DFT results

Crystal; Symmetry; Case; Theory; one-dimensional root mean square displacement of tin atoms at 298 K (PBEsol) [Å]
Ti3Mo3Sn2B; P-62m; element: Sn; PBEsol, harmonic; 0.067